First-principles data

Rb₂AsOF₅ in I4mm by DSH → calculated electronic band gap 9.20 eV
Sr2Pt4Zn3In in P-4m2, neutral In-on-Sr antisite, 30-atom cell by r2SCAN → DOS near E_F (about ±0.4 eV) 0.332 states/eV per atom
MgCuAs in P63mc, (10-10) surface, 17.7 Å film by r2SCAN → surface formation energy 1.16 J/m2
CuAgPbTe₃ in P1 by MS1 → DOS near E_F (about ±0.4 eV) 0.473 states/eV per atom
CaBi₂S₄ in R-3m by SevenNet-0+D3(BJ) (machine-learned potential) → VRH shear modulus G 19.24 GPa, E_Hill 50.42 GPa, second-order elastic constant C11 81.72 GPa, second-order elastic constant C12 32.74 GPa, second-order elastic constant C13 30.62 GPa, second-order elastic constant C33 55.08 GPa
ZrTi₄Mn in C2/m, substitutional Ta on the Zr site, with 16.7% tantalum by PBEsol → DOS near E_F (about ±0.4 eV) 1.040 states/eV per atom
AuI in Fddd, substitutional Ni on the Au site, site fraction 1/16 by LDA → net μ_spin per cell 1 μ_B, largest on-site spin moment 0.789 μ_B
RbLiHgF₆ in P312, neutral F self-interstitial, supercell size: 27 atoms, reference: pure elements by MS-B86bl (remark: doubtful: it includes the strain energy of another functional's geometry) → defect formation energy 0.11 eV